Simulation summary

formula	case	functional	remark	result
amorphous SiO2 with 4.1 OH per nm²	band of the O-H stretch of weakly hydrogen-bonded OH bonded to Si (one mode per cell) at the reacting site after the step O-H* + (O)2Hf(C5H5)(NMe2)* → (O)3Hf(C5H5)* + HNMe2 (earlier: HfCp(NMe2)3 binds at O-H and loses NMe2 as HNMe2, then the grafted group loses NMe2 as HNMe2 to another O-H), 1.5 nm² cell	rev-vdW-DF2	one small patch, and a learned potential made the glass; the product may have lower forms	⟨d⟩ of the stretching bonds 0.973 Å
otherwise H-covered Si(111)	band of the antisymmetric Si-H stretch of SiH2 bonded to two Si (one mode per cell) at the reacting site after the step Si2H6(g) → Si2H5* + H* (at two neighbouring top atoms (bare Si and bare Si)), 1.2 nm² cell	r²SCAN+rVV10	the product may have lower forms	⟨d⟩ of the stretching bonds 1.490 Å; axial component of the bond's Cartesian interatomic force constant 16.2 eV/Å²